Simulation summary

Within r2SCAN + SOC, electrons in Ba3SnP3 [P21/c] (remark: The undoped crystal's own electrons and holes change the coefficient by 10 μV/K or more up to 10¹⁸ per cm³ at 900 K, and the second set's often at heavier doping and lower temperature too. Those values hang on the gap, and on giving electrons and holes the same relaxation time. r2SCAN usually makes a gap too narrow. HSE06 gives these bands a gap of 1.37 eV) is found to have a largest ratio of power factor to scattering time at room temperature of 6.6 ×10¹⁰ W/(m K² s), a largest ratio of power factor to scattering time at 600 K of 13 ×10¹⁰ W/(m K² s) and a largest ratio of power factor to scattering time at 900 K of 17 ×10¹⁰ W/(m K² s).

Within r2SCAN + SOC, holes in F4HKOTe [No. 4] (remark: The holes are so heavy that they may hop rather than move in bands, which the calculation assumes) is found to have a largest ratio of power factor to scattering time at room temperature of 13 ×10¹⁰ W/(m K² s), a largest ratio of power factor to scattering time at 600 K of 15 ×10¹⁰ W/(m K² s) and a largest ratio of power factor to scattering time at 900 K of 14 ×10¹⁰ W/(m K² s).